Simulation summary

Within ωB97X-D3(BJ), the gas-phase reaction Hf(CH3O)(MeCp)2(CH3) + cyclo[OSiH2OSiH2OSiH2] → Hf(OSiH2OSiH2OSiH2CH3)(CH3O)(MeCp)2 (second reactant: a molecular model of a siloxane ring of three Si; surface modeled: silica) is found to have a Hf-C distance (reacting bond in the first reactant) of 2.27 Å, a Hf-C Mayer bond order (reacting bond in the first reactant) of 1.07, a Hirshfeld charge on the Hf in the first reactant of 0.56 e, a Si-O distance (reacting bond in the second reactant) of 1.64 Å, a Si-O Mayer bond order (reacting bond in the second reactant) of 1.11 and a Hirshfeld charge on the Si at the reaction site in the second reactant of 0.51 e.